First-principles data

Formula, Case, Method, Remark, Result
"rearranged, initially bare monoclinic HfO2(001) surface at an adsorbed HF coverage of 2.8 nm⁻²", "periodic surface cell, 1.05 nm² in area", r2SCAN+rVV10, "a rebuilt layer, which a real surface needn't reach", "avg. Bader partial charge, added H on 1 O 0.61 e; mean length of the H-O bonds formed by added H with O coordination number 1 0.968 angstrom"
"α-quartz SiO2(0001) with an initial geminal silanol density of 9.7 OH nm⁻², following HCl adsorption at 2.8 nm⁻²", "periodic surface cell, 1.44 nm² in area", r2SCAN+rVV10, -, "avg. Bader partial charge, added Cl on 1 H -0.43 e; mean length of the Cl-H bonds formed by added Cl with H coordination number 1 1.331 angstrom"